DFT results

r2SCAN+D3(BJ) predicts that SeTe in C2/m has a shortest distance from Te to its first shell of neighbours of 2.842 Å and a longest distance from Te to its first shell of neighbours of 2.980 Å.

r2SCAN predicts that Sn$_{5}$Ga$_{3}$ in Pmmm has a density of 6.958 g/cm³, a mean distance to the nearest neighbour of 3.095 Å, a lattice constant a of 3.949 Å, a lattice constant b of 4.941 Å, a lattice constant c of 9.818 Å and a mean distance from the Ga site to its 12 nearest neighbours of 3.249 Å.